DFT results

## ordered Mg₀.₅Zn₀.₅O (P3̄m1), uniaxially strained by +2.4% along [112̄0]
LDA results
electron effective mass m*: 0.29 m₀

## ordered GaTe₀.₅Se₀.₅ (P6̄m2)
rSCAN results
electron effective mass m*: 0.14 m₀

## cubic perovskite AlBiO3 (Pm-3m), at 2.5 GPa
r2SCAN results
electron effective mass m*: 0.21 m₀

## CdCl2-type NiCl₂ (R3̄m), (0001)-plane biaxial strain: -3%
LDA results
remark: doubtful
electron effective mass m*: 1.35 m₀

## CdSb4Te7 (P-3m1)
r2SCAN+rVV10 results
remark: doubtful: the gap is so narrow that the bands may be inverted
electron effective mass m*: 0.16 m₀

## RbSn2P3O12 (R-3), +0.8% uniaxial strain along [0001]
r2SCAN results
electron effective mass m*: 0.52 m₀

## CsRbLi4Cl6 (C2/m), -1% biaxial strain in the (001) plane
PBE results
electron effective mass m*: 0.44 m₀

## cubic BaTiO3 (Pm-3m), -2.4% uniaxial strain along [110]
PBEsol results
remark: doubtful: the result may have an error that comes from the set-up or the analysis
electron effective mass m*: 0.56 m₀
measured: BaTiO3 (P4mm): electron mass 6.5 m_e (n-type)

## ordered Al₀.₅In₁.₅O₃ (R3)
PBEsol results
electron effective mass m*: 0.20 m₀

## TaNbO5 (P2/m), +1.5% biaxial strain in the (001) plane
PBEsol results
remark: doubtful
electron effective mass m*: 0.44 m₀

## ilmenite-type LiTaO3 (R-3)
PBE results
remark: doubtful
electron effective mass m*: 2.93 m₀

## LuVS4 (I41/amd)
RPBE results
electron effective mass m*: 0.57 m₀

## ordered Si₀.₅Sn₀.₅ (F4̄3m)
optB88-vdW results
electron effective mass m*: 0.02 m₀

## CsAgMoS4 (F-43m)
vdW-DF-cx results
electron effective mass m*: 1.43 m₀

## GaAlS₃ (Cm)
PBE+D3 results
electron effective mass m*: 0.57 m₀

## CsPbBrCl2 (P4/mmm), +2.25% uniaxial strain along [001]
PBE results
electron effective mass m*: 0.24 m₀

## KSrCO₃F (P6̄m2), +4.5% axial strain along [0001] at fixed cross-section
PBE+D3(BJ)-ATM results
electron effective mass m*: 0.62 m₀

## Ga₃Al₃As₅Sb (Cm), (001)-plane biaxial strain: +1%
r2SCAN results
electron effective mass m*: 0.12 m₀

## Hf2ZrGeO8 (P2)
PBE results
electron effective mass m*: 1.04 m₀

## YBiIn2O6 (P-3m1), +1.5% biaxial strain in the (0001) plane
PBEsol results
electron effective mass m*: 0.50 m₀

## ZnBe₂N₂ (P3̄m1)
LDA results
remark: doubtful
electron effective mass m*: 0.35 m₀

## Be₂AlN₂Cl (P6̄m2)
PBE results
remark: doubtful
electron effective mass m*: 0.57 m₀

## rock-salt SrSe (Fm-3m), +2.4% uniaxial strain along [001]
GLLB-SC results
remark: doubtful
electron effective mass m*: 0.42 m₀

## MgInAlO4 (R3m), -1.2% uniaxial strain along [0001]
PBEsol results
electron effective mass m*: 0.30 m₀